Relaxed structures from a DFT study of an adatom of F on the S face on free-standing monolayer WSSe (Janus 2H)

They can include metastable forms and reference structures, such as a clean host or a free molecule. Learned potentials proposed many of the starting structures, and made any amorphous part.

A slab (FS36Se36W36, charge +2, net moment 1 μB), relaxed in r2SCAN+rVV10:
109
Lattice="19.4011 0 0 -9.7005 16.8018 0 0 0 19" pbc="T T F"
Se 9.701 1.876 7.33
Se 8.086 4.666 7.334
Se 11.317 4.666 7.334
Se -3.239 7.461 7.33
Se 0.001 7.464 7.338
Se 3.241 7.461 7.331
Se 6.471 7.464 7.33
Se 9.701 7.473 7.333
Se 12.932 7.464 7.33
Se -4.856 10.271 7.329
Se -1.616 10.266 7.314
Se 1.618 10.266 7.315
Se 4.858 10.271 7.329
Se -3.24 13.072 7.336
Se 0.001 13.075 7.314
Se 3.242 13.072 7.336
Se -1.618 15.876 7.331
Se 1.62 15.875 7.331
Se 6.452 1.871 7.36
Se 12.951 1.871 7.36
Se -1.61 4.653 7.391
Se 1.612 4.653 7.392
Se 4.848 4.655 7.363
Se 14.555 4.655 7.363
Se 8.098 10.278 7.362
Se 11.305 10.278 7.362
Se -6.473 13.079 7.393
Se 6.475 13.079 7.393
Se -4.863 15.876 7.392
Se 4.865 15.875 7.392
Se 3.209 1.851 7.459
Se 16.194 1.851 7.458
Se 9.701 13.103 7.454
Se 0.001 1.782 7.675
Se -8.16 15.912 7.672
Se 8.162 15.912 7.672
W 9.701 0.009 9.028
W 8.086 2.801 9.039
W 11.317 2.801 9.039
W 6.479 5.603 9.04
W 9.701 5.608 9.032
W 12.924 5.603 9.039
W -4.852 8.407 9.028
W -1.624 8.409 9.025
W 1.626 8.409 9.025
W 4.853 8.407 9.028
W 8.079 8.392 9.039
W 11.324 8.392 9.039
W -3.222 11.193 9.024
W 0.001 11.209 9.012
W 3.224 11.193 9.024
W -1.611 13.997 9.025
W 1.613 13.997 9.025
W 6.496 0 9.059
W 12.907 0 9.059
W 4.864 2.811 9.093
W 14.539 2.811 9.093
W -3.238 5.621 9.059
W 0.001 5.637 9.075
W 3.24 5.621 9.059
W 6.458 11.177 9.058
W 9.701 11.196 9.092
W 12.945 11.177 9.058
W -4.82 13.992 9.075
W 4.822 13.992 9.075
W -1.666 2.891 9.182
W 1.667 2.89 9.183
W -8.027 13.918 9.179
W 8.028 13.918 9.18
W -6.37 16.794 9.183
W 6.372 16.794 9.183
W 0.001 0.003 9.626
S 6.502 1.87 10.595
S 9.701 1.87 10.567
S 12.901 1.871 10.595
S 4.873 4.701 10.593
S 8.096 4.671 10.568
S 11.307 4.671 10.568
S 14.53 4.701 10.593
S -1.642 4.786 10.645
S 1.644 4.786 10.646
S -3.241 7.496 10.569
S 0.001 7.519 10.572
S 3.243 7.497 10.569
S 6.464 7.468 10.567
S 9.701 7.464 10.568
S 12.94 7.468 10.567
S 8.073 10.234 10.592
S 11.33 10.234 10.592
S -4.826 10.253 10.569
S -1.605 10.272 10.552
S 1.607 10.272 10.552
S 4.828 10.253 10.57
S -6.375 12.985 10.64
S -3.194 13.044 10.573
S 3.196 13.044 10.573
S 6.377 12.985 10.641
S 0.001 13.064 10.553
S -4.732 15.838 10.644
S 4.734 15.838 10.644
S -1.585 15.858 10.569
S 1.587 15.858 10.569
S 3.295 1.899 10.692
S 16.108 1.899 10.692
S 0.001 2.189 10.71
S 9.702 13.006 10.691
S -7.813 15.707 10.714
S 7.815 15.708 10.714
F 0.002 0.011 11.686

A slab (FS36Se36W36, charge +2, net moment 1 μB), relaxed in r2SCAN+rVV10:
109
Lattice="19.4011 0 0 -9.7005 16.8018 0 0 0 19" pbc="T T F"
Se 0.002 1.881 7.177
Se 3.234 1.869 7.184
Se 6.47 1.867 7.177
Se 9.699 1.867 7.177
Se 12.935 1.869 7.185
Se 16.166 1.881 7.178
Se -1.616 4.674 7.183
Se 1.623 4.671 7.177
Se 4.85 4.666 7.175
Se 8.084 4.67 7.175
Se 11.319 4.666 7.176
Se 14.546 4.671 7.178
Se -3.231 7.468 7.175
Se -0.002 7.468 7.175
Se 3.234 7.47 7.175
Se 6.471 7.466 7.176
Se 9.698 7.466 7.176
Se 12.934 7.47 7.175
Se -4.852 10.265 7.174
Se -1.616 10.271 7.175
Se 1.619 10.266 7.175
Se 4.847 10.263 7.18
Se 8.084 10.27 7.182
Se 11.321 10.262 7.18
Se -6.462 13.068 7.18
Se -3.23 13.067 7.177
Se -0.003 13.067 7.177
Se 3.23 13.069 7.181
Se 6.458 13.057 7.179
Se 9.71 13.057 7.179
Se -8.068 15.863 7.181
Se -4.846 15.868 7.176
Se -1.616 15.873 7.176
Se 1.614 15.867 7.178
Se 4.835 15.863 7.182
Se 8.084 15.87 7.226
W 0.056 0.032 8.889
W 3.245 0 8.883
W 12.924 0 8.884
W 16.113 0.032 8.89
W -1.616 2.807 8.884
W 1.612 2.808 8.882
W 4.859 2.8 8.878
W 8.084 2.809 8.876
W 11.31 2.8 8.879
W 14.556 2.808 8.883
W 0.01 5.603 8.878
W 3.237 5.608 8.877
W 6.462 5.597 8.876
W 9.706 5.597 8.876
W 12.931 5.608 8.877
W 16.159 5.603 8.878
W -4.844 8.398 8.875
W -1.616 8.409 8.875
W 1.611 8.398 8.875
W 4.856 8.394 8.877
W 8.084 8.405 8.878
W 11.312 8.394 8.877
W -6.463 11.204 8.878
W -3.24 11.197 8.875
W 0.007 11.196 8.876
W 3.231 11.204 8.879
W 6.458 11.194 8.883
W 9.711 11.194 8.883
W 8.085 13.942 8.89
W -4.841 14 8.877
W -1.616 14.011 8.876
W 1.609 14 8.878
W 4.85 13.996 8.885
W 11.318 13.996 8.884
W -3.237 16.8 8.877
W 0.004 16.8 8.878
S 8.085 15.871 10.225
S 0.006 1.893 10.424
S 3.239 1.874 10.41
S 6.473 1.867 10.408
S 9.695 1.867 10.408
S 12.929 1.874 10.411
S 16.163 1.893 10.425
S -1.616 4.679 10.407
S 1.625 4.676 10.411
S 4.85 4.667 10.409
S 8.084 4.672 10.407
S 11.318 4.667 10.409
S 14.544 4.676 10.411
S -3.23 7.469 10.408
S -0.003 7.469 10.408
S 3.234 7.471 10.408
S 6.471 7.463 10.408
S 9.698 7.463 10.408
S 12.935 7.471 10.408
S -4.851 10.264 10.408
S -1.616 10.272 10.406
S 1.618 10.264 10.409
S 4.842 10.258 10.41
S 8.084 10.264 10.413
S 11.327 10.258 10.409
S 6.45 13.046 10.424
S 9.719 13.047 10.423
S -6.459 13.067 10.41
S -3.228 13.065 10.407
S -0.005 13.065 10.407
S 3.226 13.067 10.411
S -8.054 15.86 10.421
S -4.842 15.866 10.412
S -1.617 15.873 10.408
S 1.609 15.865 10.413
S 4.822 15.86 10.422
F 8.088 15.875 11.826

A slab (FS36Se36W36, charge +1), relaxed in r2SCAN+rVV10:
109
Lattice="19.4011 0 0 -9.7005 16.8018 0 0 0 19" pbc="T T F"
Se 0.004 1.882 7.179
Se 3.234 1.867 7.182
Se 6.468 1.868 7.174
Se 9.7 1.868 7.174
Se 12.934 1.867 7.182
Se 16.164 1.882 7.179
Se -1.616 4.672 7.179
Se 1.621 4.672 7.176
Se 4.852 4.666 7.174
Se 8.084 4.667 7.173
Se 11.316 4.667 7.174
Se 14.548 4.672 7.176
Se -3.234 7.469 7.172
Se 0.001 7.469 7.172
Se 3.235 7.467 7.173
Se 6.469 7.466 7.174
Se 9.7 7.466 7.174
Se 12.933 7.467 7.173
Se -4.849 10.266 7.172
Se -1.617 10.267 7.171
Se 1.616 10.266 7.172
Se 4.848 10.262 7.176
Se 8.084 10.267 7.183
Se 11.32 10.262 7.177
Se -6.462 13.065 7.179
Se -3.232 13.067 7.172
Se -0.001 13.067 7.172
Se 3.229 13.065 7.179
Se 6.456 13.057 7.179
Se 9.712 13.057 7.179
Se -8.068 15.864 7.179
Se -4.844 15.868 7.176
Se -1.617 15.869 7.173
Se 1.611 15.868 7.176
Se 4.836 15.864 7.179
Se 8.084 15.869 7.219
W 0.051 0.029 8.887
W 6.47 0.002 8.874
W 9.698 0.002 8.873
W 16.117 0.029 8.887
W -1.616 2.806 8.882
W 1.619 2.811 8.881
W 4.854 2.802 8.876
W 8.084 2.801 8.873
W 11.314 2.802 8.875
W 14.55 2.811 8.881
W -3.236 5.605 8.875
W 0.004 5.605 8.875
W 3.238 5.602 8.874
W 6.468 5.6 8.873
W 9.7 5.6 8.873
W 12.931 5.602 8.874
W -4.85 8.401 8.872
W -1.617 8.401 8.871
W 1.617 8.4 8.872
W 4.851 8.397 8.874
W 8.084 8.397 8.876
W 11.317 8.397 8.874
W -6.464 11.196 8.875
W -3.233 11.201 8.871
W 0 11.2 8.871
W 3.231 11.196 8.874
W 6.458 11.194 8.881
W 9.71 11.194 8.881
W 8.084 13.942 8.887
W -8.078 13.998 8.882
W -4.844 14.001 8.875
W -1.617 14.001 8.871
W 1.611 14.001 8.874
W 4.845 13.998 8.882
W -6.456 16.797 8.881
W 3.223 16.797 8.88
S 8.084 15.869 10.221
S 0.008 1.895 10.419
S 3.24 1.87 10.408
S 6.47 1.868 10.405
S 9.698 1.868 10.405
S 12.928 1.87 10.408
S 16.16 1.895 10.419
S -1.616 4.678 10.406
S 1.622 4.678 10.408
S 4.854 4.668 10.405
S 8.084 4.667 10.404
S 11.315 4.668 10.405
S 14.546 4.678 10.407
S -3.233 7.471 10.404
S 0 7.471 10.403
S 3.234 7.467 10.404
S 6.468 7.464 10.406
S 9.701 7.464 10.406
S 12.935 7.467 10.404
S -4.847 10.265 10.404
S -1.616 10.267 10.401
S 1.614 10.265 10.403
S 4.843 10.258 10.408
S 8.084 10.26 10.409
S 11.325 10.258 10.408
S 6.447 13.047 10.419
S 9.721 13.047 10.419
S -6.457 13.062 10.406
S -3.23 13.066 10.403
S -0.003 13.066 10.403
S 3.224 13.062 10.405
S -8.055 15.861 10.419
S -4.838 15.867 10.407
S -1.616 15.868 10.403
S 1.605 15.866 10.407
S 4.822 15.861 10.418
F 8.086 15.868 11.829

A slab (FS36Se36W36, net moment 1 μB), relaxed in r2SCAN+rVV10:
109
Lattice="19.4011 0 0 -9.7005 16.8018 0 0 0 19" pbc="T T F"
Se -0.001 1.866 7.043
Se 3.231 1.866 7.039
Se 6.466 1.867 7.035
Se 9.7 1.867 7.034
Se 12.934 1.866 7.036
Se 16.167 1.866 7.04
Se -1.616 4.665 7.04
Se 1.617 4.666 7.04
Se 4.849 4.667 7.037
Se 8.083 4.667 7.035
Se 11.317 4.667 7.034
Se 14.551 4.668 7.035
Se -3.232 7.466 7.036
Se 0.001 7.466 7.038
Se 3.234 7.467 7.039
Se 6.467 7.468 7.037
Se 9.7 7.468 7.035
Se 12.935 7.467 7.034
Se -4.848 10.266 7.034
Se -1.615 10.266 7.036
Se 1.618 10.267 7.038
Se 4.851 10.268 7.04
Se 8.083 10.269 7.039
Se 11.319 10.266 7.034
Se -6.466 13.067 7.035
Se -3.232 13.066 7.034
Se 0.002 13.066 7.036
Se 3.236 13.068 7.04
Se 6.467 13.068 7.043
Se 9.703 13.067 7.037
Se -8.083 15.866 7.037
Se -4.848 15.867 7.034
Se -1.616 15.867 7.034
Se 1.616 15.867 7.035
Se 4.85 15.868 7.04
Se 8.087 15.866 7.032
W 6.468 -0.001 8.732
W 9.7 -0.001 8.732
W 12.928 0 8.735
W 16.167 0 8.736
W -1.617 2.8 8.74
W 1.617 2.8 8.74
W 4.85 2.799 8.735
W 8.083 2.8 8.732
W 11.316 2.8 8.733
W 14.547 2.804 8.735
W -3.234 5.6 8.735
W 0 5.6 8.737
W 3.234 5.6 8.737
W 6.467 5.6 8.734
W 9.7 5.6 8.732
W 12.934 5.601 8.732
W -4.85 8.4 8.733
W -1.616 8.4 8.735
W 1.617 8.4 8.737
W 4.851 8.4 8.737
W 8.084 8.401 8.735
W 11.318 8.4 8.732
W -6.465 11.199 8.733
W -3.232 11.2 8.733
W 0.001 11.2 8.735
W 3.234 11.2 8.737
W 6.467 11.201 8.739
W 9.705 11.198 8.734
W -8.081 13.999 8.736
W -4.848 14 8.733
W -1.616 14.001 8.733
W 1.616 14.001 8.735
W 4.85 14.001 8.74
W 8.091 14.001 8.742
W -9.697 16.795 8.742
W -6.462 16.799 8.734
S 8.112 15.852 10.234
S 0 1.868 10.271
S 3.236 1.864 10.266
S 6.468 1.866 10.263
S 9.7 1.867 10.262
S 12.931 1.868 10.264
S 16.163 1.873 10.267
S -1.618 4.668 10.267
S 1.618 4.668 10.268
S 4.851 4.666 10.265
S 8.084 4.666 10.263
S 11.317 4.667 10.262
S 14.549 4.67 10.265
S -3.234 7.468 10.264
S 0 7.467 10.266
S 3.234 7.467 10.267
S 6.468 7.466 10.265
S 9.702 7.467 10.263
S 12.934 7.467 10.262
S -4.849 10.267 10.263
S -1.617 10.267 10.264
S 1.616 10.267 10.266
S 4.85 10.266 10.268
S 8.087 10.267 10.266
S 11.321 10.265 10.263
S -6.464 13.066 10.264
S -3.232 13.067 10.263
S -0.001 13.067 10.264
S 3.232 13.067 10.267
S 6.465 13.066 10.271
S 9.708 13.059 10.266
S -8.072 15.865 10.266
S -4.846 15.866 10.263
S -1.617 15.868 10.262
S 1.613 15.868 10.265
S 4.842 15.869 10.267
F 8.687 15.522 11.968

A slab (FS36Se36W36, net moment 1 μB), relaxed in r2SCAN+rVV10:
109
Lattice="19.4011 0 0 -9.7005 16.8018 0 0 0 19" pbc="T T F"
Se -0.007 1.87 7.04
Se 3.225 1.87 7.035
Se 6.46 1.871 7.032
Se 9.694 1.87 7.031
Se 12.928 1.87 7.033
Se 16.161 1.87 7.037
Se -1.621 4.669 7.037
Se 1.611 4.67 7.037
Se 4.843 4.671 7.034
Se 8.077 4.671 7.032
Se 11.311 4.671 7.031
Se 14.546 4.672 7.032
Se -3.238 7.47 7.033
Se -0.004 7.47 7.035
Se 3.228 7.47 7.036
Se 6.461 7.472 7.034
Se 9.694 7.472 7.032
Se 12.929 7.471 7.031
Se -4.854 10.27 7.031
Se -1.621 10.27 7.033
Se 1.613 10.27 7.035
Se 4.845 10.272 7.037
Se 8.077 10.273 7.036
Se 11.313 10.27 7.031
Se -6.472 13.071 7.032
Se -3.238 13.07 7.031
Se -0.004 13.07 7.033
Se 3.23 13.071 7.037
Se 6.461 13.072 7.04
Se 9.696 13.071 7.034
Se -8.089 15.87 7.034
Se -4.854 15.87 7.031
Se -1.622 15.871 7.031
Se 1.61 15.87 7.032
Se 4.844 15.872 7.037
Se 8.081 15.87 7.03
W 3.232 0.001 8.731
W 6.462 0.003 8.729
W 9.694 0.003 8.729
W 12.923 0.004 8.732
W 16.16 0.004 8.733
W 1.61 2.804 8.736
W 4.844 2.803 8.731
W 8.077 2.804 8.729
W 11.31 2.804 8.73
W 14.542 2.808 8.732
W 17.778 2.803 8.737
W -0.005 5.604 8.734
W 3.228 5.603 8.734
W 6.461 5.604 8.731
W 9.694 5.604 8.729
W 12.928 5.604 8.729
W 16.161 5.604 8.732
W -1.622 8.404 8.732
W 1.612 8.404 8.734
W 4.845 8.404 8.734
W 8.078 8.405 8.732
W 11.312 8.404 8.729
W 14.546 8.404 8.729
W -3.238 11.204 8.73
W -0.005 11.204 8.732
W 3.228 11.204 8.735
W 6.461 11.205 8.737
W 9.699 11.202 8.731
W 12.93 11.203 8.729
W -8.086 14.003 8.733
W -4.854 14.004 8.729
W -1.622 14.004 8.73
W 1.611 14.005 8.732
W 4.844 14.005 8.738
W 8.085 14.005 8.74
W 9.698 16.799 8.739
S 8.106 15.856 10.232
S -0.006 1.873 10.268
S 3.23 1.868 10.263
S 6.462 1.869 10.26
S 9.694 1.871 10.259
S 12.925 1.872 10.261
S 16.157 1.877 10.264
S -1.623 4.672 10.264
S 1.612 4.671 10.265
S 4.846 4.669 10.262
S 8.078 4.67 10.26
S 11.311 4.671 10.259
S 14.543 4.674 10.262
S -3.24 7.471 10.261
S -0.006 7.471 10.263
S 3.228 7.47 10.264
S 6.463 7.47 10.262
S 9.696 7.471 10.26
S 12.928 7.471 10.259
S -4.855 10.27 10.259
S -1.622 10.271 10.261
S 1.61 10.271 10.264
S 4.844 10.27 10.265
S 8.081 10.271 10.263
S 11.315 10.269 10.26
S -6.469 13.069 10.261
S -3.238 13.07 10.26
S -0.007 13.071 10.261
S 3.225 13.071 10.265
S 6.459 13.07 10.269
S 9.703 13.063 10.264
S -8.078 15.869 10.263
S -4.852 15.87 10.26
S -1.623 15.872 10.259
S 1.607 15.872 10.262
S 4.836 15.873 10.264
F 8.676 15.527 11.97

A slab (FS36Se36W36, charge +1), relaxed in HSE06:
109
Lattice="19.3317 0 0 -9.6658 16.7417 0 0 0 19" pbc="T T F"
Se 0.005 1.875 7.191
Se 3.223 1.86 7.192
Se 6.445 1.862 7.182
Se 9.666 1.862 7.182
Se 12.888 1.86 7.192
Se 16.106 1.874 7.191
Se -1.611 4.654 7.19
Se 1.615 4.656 7.185
Se 4.835 4.65 7.182
Se 8.055 4.65 7.181
Se 11.276 4.65 7.182
Se 14.496 4.656 7.185
Se -3.222 7.442 7.181
Se 0.001 7.442 7.181
Se 3.223 7.44 7.182
Se 6.445 7.44 7.182
Se 9.665 7.44 7.182
Se 12.888 7.44 7.182
Se -4.832 10.23 7.181
Se -1.611 10.231 7.181
Se 1.61 10.23 7.181
Se 4.83 10.225 7.185
Se 8.055 10.23 7.192
Se 11.28 10.225 7.185
Se -6.44 13.019 7.19
Se -3.22 13.021 7.181
Se -0.001 13.021 7.181
Se 3.219 13.019 7.19
Se 6.434 13.01 7.191
Se 9.677 13.01 7.191
Se -8.04 15.808 7.191
Se -4.826 15.812 7.185
Se -1.61 15.812 7.182
Se 1.605 15.812 7.185
Se 4.819 15.808 7.191
Se 8.055 15.812 7.247
W 0.056 0.032 8.899
W 6.448 0.002 8.878
W 9.663 0.002 8.878
W 16.054 0.032 8.899
W -1.611 2.795 8.889
W 1.613 2.803 8.886
W 4.837 2.792 8.879
W 8.055 2.791 8.876
W 11.274 2.792 8.88
W 14.497 2.803 8.886
W -3.225 5.586 8.879
W 0.004 5.586 8.879
W 3.226 5.582 8.878
W 6.445 5.58 8.876
W 9.666 5.58 8.876
W 12.885 5.582 8.878
W -4.832 8.371 8.876
W -1.611 8.371 8.876
W 1.611 8.371 8.876
W 4.834 8.367 8.878
W 8.055 8.367 8.88
W 11.277 8.367 8.878
W -6.441 11.156 8.879
W -3.221 11.161 8.875
W 0 11.161 8.876
W 3.22 11.156 8.879
W 6.434 11.154 8.886
W 9.676 11.154 8.886
W -8.05 13.949 8.889
W 4.829 13.949 8.889
W 8.055 13.887 8.898
W -4.826 13.952 8.879
W -1.611 13.951 8.876
W 1.605 13.952 8.879
W -6.432 16.737 8.886
W 3.211 16.737 8.886
S 8.055 15.811 10.234
S 0.011 1.893 10.424
S 3.23 1.865 10.409
S 6.448 1.862 10.405
S 9.663 1.862 10.405
S 12.88 1.865 10.409
S 16.099 1.893 10.424
S -1.611 4.662 10.407
S 1.617 4.663 10.409
S 4.837 4.652 10.405
S 8.055 4.65 10.403
S 11.274 4.652 10.405
S 14.494 4.663 10.409
S -3.222 7.445 10.404
S 0 7.445 10.404
S 3.222 7.441 10.404
S 6.444 7.437 10.405
S 9.666 7.437 10.405
S 12.888 7.441 10.404
S -4.829 10.229 10.404
S -1.611 10.231 10.402
S 1.608 10.229 10.404
S 4.825 10.22 10.409
S 8.055 10.222 10.409
S 11.286 10.22 10.409
S -6.433 13.015 10.407
S -3.218 13.019 10.404
S -0.003 13.019 10.404
S 3.212 13.015 10.407
S 6.421 12.996 10.423
S 9.689 12.996 10.423
S -8.021 15.804 10.424
S -4.819 15.81 10.409
S -1.61 15.811 10.404
S 1.598 15.81 10.409
S 4.8 15.804 10.424
F 8.055 15.808 11.819

A slab (FS36Se36W36, net moment 1 μB), relaxed in HSE06:
109
Lattice="19.3317 0 0 -9.6658 16.7417 0 0 0 19" pbc="T T F"
Se 0 1.858 7.039
Se 3.22 1.859 7.032
Se 6.443 1.86 7.028
Se 9.666 1.86 7.026
Se 12.888 1.86 7.028
Se 16.11 1.859 7.033
Se -1.609 4.648 7.032
Se 1.611 4.649 7.033
Se 4.832 4.65 7.03
Se 8.054 4.651 7.027
Se 11.277 4.651 7.026
Se 14.5 4.651 7.027
Se -3.22 7.44 7.028
Se 0.002 7.439 7.03
Se 3.223 7.44 7.031
Se 6.444 7.441 7.03
Se 9.665 7.442 7.028
Se 12.889 7.441 7.026
Se -4.831 10.23 7.027
Se -1.609 10.23 7.028
Se 1.613 10.23 7.03
Se 4.835 10.232 7.033
Se 8.055 10.233 7.032
Se 11.279 10.23 7.028
Se -6.443 13.021 7.03
Se -3.22 13.02 7.027
Se 0.002 13.02 7.028
Se 3.225 13.021 7.032
Se 6.446 13.023 7.038
Se 9.667 13.022 7.034
Se -8.054 15.81 7.034
Se -4.831 15.81 7.028
Se -1.61 15.811 7.027
Se 1.611 15.81 7.027
Se 4.834 15.812 7.033
Se 8.059 15.809 7.034
W 6.445 -0.001 8.721
W 9.666 0 8.72
W 12.883 0 8.723
W 16.107 0.001 8.726
W -1.611 2.79 8.729
W 1.611 2.79 8.729
W 4.833 2.79 8.723
W 8.055 2.79 8.72
W 11.276 2.791 8.72
W 14.496 2.794 8.723
W -3.222 5.581 8.723
W 0.001 5.58 8.725
W 3.223 5.58 8.725
W 6.444 5.58 8.722
W 9.666 5.581 8.72
W 12.888 5.581 8.72
W -4.832 8.37 8.721
W -1.61 8.37 8.722
W 1.612 8.37 8.724
W 4.834 8.37 8.724
W 8.056 8.371 8.723
W 11.278 8.37 8.72
W -6.441 11.159 8.722
W -3.22 11.16 8.721
W 0.001 11.16 8.722
W 3.222 11.16 8.725
W 6.444 11.161 8.729
W 9.671 11.158 8.724
W -8.051 13.949 8.727
W 8.062 13.95 8.736
W -4.83 13.95 8.722
W -1.61 13.951 8.721
W 1.611 13.951 8.723
W 4.833 13.952 8.729
W -9.661 16.737 8.736
W -6.439 16.739 8.725
S 6.446 1.859 10.247
S 9.665 1.86 10.246
S 12.885 1.862 10.248
S 4.835 4.65 10.25
S 8.056 4.65 10.247
S 11.277 4.651 10.246
S 14.497 4.654 10.249
S -3.222 7.441 10.248
S 6.446 7.44 10.249
S 9.667 7.44 10.247
S 12.889 7.44 10.247
S -4.83 10.23 10.247
S -1.61 10.231 10.248
S 11.281 10.227 10.249
S -3.219 13.02 10.248
S 0 13.021 10.248
S -4.827 15.81 10.249
S -1.61 15.811 10.247
S 1.607 15.812 10.249
S 8.079 15.798 10.229
S 0.001 1.866 10.258
S 3.225 1.858 10.252
S 16.104 1.868 10.253
S -1.612 4.653 10.252
S 1.612 4.652 10.252
S 0 7.441 10.25
S 3.223 7.44 10.25
S 1.611 10.23 10.25
S 4.832 10.229 10.252
S 8.058 10.229 10.252
S -6.439 13.018 10.25
S 3.22 13.021 10.252
S 6.44 13.018 10.258
S 9.676 13.01 10.254
S -8.04 15.808 10.255
S 4.823 15.812 10.253
F 8.602 15.496 11.974

A slab (FS36Se36W36, charge -1), relaxed in r2SCAN+rVV10:
109
Lattice="19.4011 0 0 -9.7005 16.8018 0 0 0 19" pbc="T T F"
Se 3.231 1.868 7.048
Se 16.172 1.867 7.05
Se 8.081 10.27 7.049
Se 11.318 10.271 7.048
Se 9.701 13.076 7.043
Se -8.09 15.864 7.045
Se -4.851 15.866 7.047
Se 8.092 15.864 7.045
Se 0.001 1.863 7.054
Se 6.467 1.867 7.052
Se 9.702 1.866 7.055
Se 12.936 1.866 7.054
Se -1.615 4.665 7.055
Se 1.615 4.665 7.055
Se 4.85 4.668 7.054
Se 8.084 4.668 7.055
Se 11.319 4.668 7.055
Se 14.553 4.667 7.054
Se -3.233 7.468 7.055
Se 0 7.467 7.055
Se 3.233 7.468 7.055
Se 6.466 7.468 7.054
Se 9.7 7.468 7.053
Se 12.935 7.468 7.054
Se -4.852 10.27 7.054
Se -1.617 10.268 7.055
Se 1.617 10.268 7.055
Se 4.851 10.27 7.056
Se -6.471 13.07 7.053
Se -3.236 13.068 7.054
Se 0.001 13.068 7.055
Se 3.237 13.068 7.055
Se 6.471 13.07 7.054
Se -1.616 15.867 7.053
Se 1.618 15.867 7.054
Se 4.853 15.865 7.05
W 6.466 -0.001 8.747
W 12.937 -0.001 8.748
W 4.849 2.799 8.748
W 14.554 2.799 8.749
W 8.083 8.403 8.748
W 11.317 8.404 8.748
W -6.47 11.204 8.75
W 9.7 11.215 8.737
W -4.854 14.002 8.749
W -6.476 16.797 8.737
W 6.48 16.795 8.739
W -1.614 2.797 8.751
W 1.616 2.797 8.751
W 8.084 2.8 8.751
W 11.319 2.8 8.751
W -3.232 5.6 8.752
W 0 5.6 8.752
W 3.233 5.6 8.751
W 6.466 5.602 8.751
W 9.701 5.602 8.751
W 12.936 5.602 8.752
W -4.85 8.403 8.751
W -1.617 8.401 8.752
W 1.616 8.401 8.752
W 4.85 8.402 8.752
W -3.234 11.202 8.751
W 0 11.201 8.752
W 3.234 11.201 8.752
W 6.469 11.204 8.751
W -1.618 14.001 8.751
W 1.618 14.001 8.752
W 4.854 14.002 8.751
W 8.095 14.007 8.755
W 11.306 14.007 8.755
W 0.001 16.8 8.751
W 9.701 16.79 8.755
S 0.001 1.858 10.282
S 3.23 1.856 10.276
S 6.465 1.865 10.278
S 9.701 1.866 10.28
S 12.938 1.865 10.279
S 16.173 1.856 10.277
S -1.616 4.664 10.281
S 1.617 4.664 10.281
S 4.849 4.665 10.28
S 8.084 4.668 10.281
S 11.319 4.668 10.281
S 14.553 4.665 10.281
S -3.234 7.468 10.281
S 0 7.468 10.282
S 3.233 7.467 10.281
S 6.468 7.47 10.281
S 9.701 7.472 10.278
S 12.933 7.471 10.28
S -4.853 10.271 10.28
S -1.617 10.268 10.281
S 1.616 10.268 10.282
S 4.853 10.27 10.281
S 8.091 10.278 10.276
S 11.309 10.278 10.275
S -6.474 13.072 10.28
S -3.237 13.069 10.28
S 0 13.068 10.281
S 3.237 13.069 10.281
S 6.476 13.072 10.281
S 9.701 13.09 10.297
S -8.096 15.86 10.291
S -4.861 15.87 10.275
S -1.619 15.868 10.279
S 1.62 15.868 10.28
S 4.863 15.87 10.276
S 8.101 15.858 10.294
F 9.702 14.916 11.957

A slab (FS36Se36W36, charge -1), relaxed in r2SCAN+rVV10:
109
Lattice="19.4011 0 0 -9.7005 16.8018 0 0 0 19" pbc="T T F"
Se 0.001 1.869 6.947
Se -8.08 15.866 6.949
Se 8.082 15.866 6.948
Se 3.232 1.865 6.976
Se 6.469 1.866 6.983
Se 9.701 1.865 6.988
Se 12.934 1.865 6.981
Se 16.171 1.865 6.974
Se -1.617 4.667 6.974
Se 1.618 4.665 6.976
Se 4.851 4.667 6.984
Se 8.084 4.666 6.99
Se 11.317 4.667 6.989
Se 14.551 4.668 6.981
Se -3.233 7.468 6.985
Se 0.001 7.468 6.982
Se 3.234 7.467 6.986
Se 6.467 7.467 6.989
Se 9.7 7.467 6.99
Se 12.935 7.468 6.988
Se -4.85 10.268 6.986
Se -1.616 10.268 6.986
Se 1.617 10.267 6.987
Se 4.85 10.268 6.987
Se 8.082 10.267 6.984
Se 11.318 10.267 6.983
Se -6.467 13.067 6.976
Se -3.232 13.067 6.983
Se 0 13.067 6.987
Se 3.233 13.067 6.983
Se 6.468 13.067 6.977
Se 9.701 13.07 6.976
Se -4.85 15.868 6.977
Se -1.616 15.867 6.986
Se 1.617 15.867 6.985
Se 4.851 15.868 6.976
W 0 0 8.648
W 6.464 -0.001 8.68
W 12.939 -0.001 8.678
W -1.598 2.793 8.664
W 1.599 2.792 8.666
W 4.849 2.798 8.675
W 8.083 2.798 8.685
W 11.32 2.798 8.684
W 14.553 2.799 8.673
W -3.231 5.598 8.678
W 0 5.598 8.674
W 3.232 5.597 8.679
W 6.465 5.599 8.685
W 9.701 5.6 8.688
W 12.937 5.6 8.684
W -4.848 8.401 8.684
W -1.615 8.4 8.682
W 1.616 8.4 8.682
W 4.849 8.401 8.685
W 8.083 8.402 8.686
W 11.318 8.403 8.685
W -6.468 11.204 8.679
W -3.233 11.202 8.683
W 0 11.201 8.684
W 3.233 11.202 8.683
W 6.468 11.204 8.68
W 9.7 11.203 8.675
W -8.08 14.019 8.666
W -4.851 14.001 8.675
W -1.617 14 8.683
W 1.618 14 8.682
W 4.852 14.002 8.675
W 8.082 14.02 8.666
W -6.481 16.79 8.667
W 0.001 16.8 8.684
W 6.482 16.79 8.664
S 0 1.831 10.206
S 3.22 1.859 10.197
S 6.461 1.864 10.21
S 9.702 1.864 10.214
S 12.943 1.864 10.209
S 16.182 1.859 10.194
S -1.61 4.654 10.202
S 1.61 4.654 10.203
S 4.845 4.661 10.21
S 8.082 4.665 10.215
S 11.321 4.665 10.214
S 14.557 4.662 10.208
S -3.231 7.463 10.211
S 0 7.462 10.209
S 3.231 7.463 10.212
S 6.465 7.467 10.215
S 9.701 7.469 10.215
S 12.936 7.468 10.214
S -4.852 10.271 10.212
S -1.617 10.267 10.212
S 1.617 10.267 10.213
S 4.852 10.271 10.213
S 8.085 10.275 10.211
S 11.316 10.274 10.21
S -6.474 13.079 10.204
S -3.237 13.07 10.211
S 0.001 13.068 10.213
S 3.238 13.07 10.21
S 6.475 13.08 10.204
S 9.701 13.083 10.196
S -8.113 15.885 10.205
S -4.864 15.868 10.204
S -1.62 15.867 10.212
S 1.622 15.867 10.211
S 4.865 15.869 10.203
S 8.114 15.887 10.205
F 0.003 0.035 12.053
